Calculated properties

formula & case & method & remark & log10 of the relative uptake rate on W(110) versus SiO2 at 150 °C \\
\hline
clean W(110) vs. amorphous SiO2 with 4.1 OH/nm² & initial uptake of Hf(NO3)4 after the inhibitor acetic acid (100 Pa; a full layer wherever it stays), precursor at 10 Pa & transition-state theory on rev-vdW-DF2//r2SCAN+rVV10 (no better than guessing on published processes) & this method missed its lab check on sticking probabilities; first steps on ideal surfaces, not a film's selectivity; one patch of a glass that a learned potential made; the slab has a lower form; this approach missed its lab check on selectivity; uptake on W(110) is rough & 10.4 \\